Within SevenNet-0 (machine-learned potential), B1 lead selenide is found to have an enthalpy of formation of -0.58 eV per atom. Experiment gives it a formation enthalpy of -102.9 kJ/mol (298 K).